Computed values

r2SCAN meta-GGA gives Zn₃Cs₂F₈ in C2/m a formation enthalpy of -2.7 eV per atom.